| Compound | Symmetry | Theory | Mean interband ε2 from 800 to 2500 nm |
|---|---|---|---|
| Y2IrSi2 | P4/mbm | r²SCAN | 18 |
| Ti4TaRh5 | P4/mmm, #123 | r²SCAN | 43 |